Mg4V4Cr5Cu4Zn3Sn4 (C2/m); r2SCAN; cell volume per atom 16.0 Å^3/atom
Sr4ScHO5 (I-4); r2SCAN; cell volume per atom 16.3 Å^3/atom
ScVAsSe2 (R-3m); r²SCAN+rVV10; cell volume per atom 21.3 Å^3/atom
Ti5NiN (Fd-3m); r2SCAN; cell volume per atom 13.8 Å^3/atom